First-principles data

Calculations on CuGa3As2Se2 (P-4m2) with r2SCAN yield a splitting of the top two valence bands of 0.00 eV.
With r2SCAN, we obtain for ruthenium tetraphosphide (C2/c) a splitting of the top two valence bands of 0.11 eV.
Calculations on Na4HgI4 (I4/m) with r2SCAN+rVV10 yield a splitting of the top two valence bands of 0.00 eV.
With r2SCAN, we obtain for Sn2OClF (Cmme) a splitting of the top two valence bands of 0.39 eV.
Calculations on AuAlS2 (P63/mmc) with r2SCAN yield a splitting of the top two valence bands of 0.04 eV.
With r2SCAN, we obtain for NaCaBe2(BO3)2F (Cc) a splitting of the top two valence bands of 0.03 eV.
Calculations on Na2SiO2(OH)2·4H2O (P-1) with r2SCAN+rVV10 yield a splitting of the top two valence bands of 0.00 eV.
Calculations on CaAl2Ge2O8 (P-3) with r2SCAN yield a splitting of the top two valence bands of 0.02 eV.
With r2SCAN, we obtain for CsBaB3O6 (P321) a splitting of the top two valence bands of 0.03 eV.
Calculations on Mg2CdZn2S5 (I-4m2) with r2SCAN yield a splitting of the top two valence bands of 0.00 eV.
Calculations on LaSiTe3 (P21/c) with r2SCAN+rVV10 yield a splitting of the top two valence bands of 0.00 eV.
With r2SCAN, we obtain for Ca2AlGeAs (P21/m) a splitting of the top two valence bands of 0.16 eV.